Compound, Space group, Case, Method, Remark, Energy of formation [eV]
cubic perovskite thallium manganese trichloride, "Pm-3m, no. 221", "neutral lithium in an interstitial position, 30-atom cell, from the pure elements", DFT-HSE06, doubtful: it includes the strain energy of another functional's geometry, 0.37
In3GaAs4, "Pmm2, no. 25", "neutral gallium vacancy, 32-atom cell, from the pure elements", vdW-DF-cx, doubtful: it includes the strain energy of another functional's geometry, 3.08
Sn2HfSiO6, "R3, no. 146", "neutral tin self-interstitial, 40-atom cell, from the pure elements", r2SCAN+rVV10, doubtful, 2.18
CeNi9Si2, "I41/amd, no. 141", "neutral silicon on the nickel site (10-fold site), 24-atom cell, from the pure elements", SCAN+rVV10, doubtful: it includes the strain energy of another functional's geometry, -0.79
YMn2Al2C, "P4/mmm, no. 123", "neutral manganese on the aluminum site, 24-atom cell, from the pure elements", PET-OMat-S (machine-learned potential), -, 1.32
Rb2MnF5, P4/mmm, "neutral Rb vacancy, 32-atom cell, from the pure elements", r2SCAN+rVV10, -, 4.74
Heusler TiCu2In, Fm-3m, "neutral Cu-on-In antisite, 32-atom cell, from the pure elements", PET-OMat-S (machine-learned potential), -, 0.02
Hf3Cu2Zn9, C2/m, "neutral O interstitial, 28-atom cell, from the pure elements", BEEF-vdW, doubtful: it includes the strain energy of another functional's geometry, -2.77
NbRu3Ge2, "P4/mmm, no. 123", "neutral germanium vacancy, 24-atom cell, from the pure elements", LAK, doubtful: it includes the strain energy of another functional's geometry, 0.77
TiMo3C2N2, "P-6m2, no. 187", "neutral molybdenum vacancy (next to 6 N), 32-atom cell, from the pure elements", DFT-r2SCAN, -, 3.68
Zr3TaSe7Te, "Cm, no. 8", "neutral zirconium self-interstitial, 36-atom cell, from the pure elements", DFT-r2SCAN, doubtful: it includes the strain energy of another functional's geometry, -1.81
ScAgTe2, "P-421m, no. 113", "neutral tellurium vacancy, 32-atom cell, from the pure elements", DFT-PBEsol, -, 2.50
Mg2ScZn, F-43m, "neutral Mg vacancy (next to 4 Mg and 4 Sc), 32-atom cell, from the pure elements", DFT-PBEsol, -, 0.02
Ra2CuPoO6, "Fm-3m, no. 225", "neutral polonium on the copper site, 40-atom cell, from the pure elements", DFT-HSE06, doubtful: it includes the strain energy of another functional's geometry, -4.11
ZrIrRhIn, "I-4m2, no. 119", "neutral iridium vacancy, 32-atom cell, from the pure elements", r2SCAN+D3(BJ)-ATM+SOC, doubtful: it includes the strain energy of another functional's geometry, 1.89
Au4CuInSn6, "P1, no. 1", "neutral tin vacancy (next to 3 Au and 1 Cu), 24-atom cell, from the pure elements", SevenNet-l3i5 (machine-learned potential), -, 0.32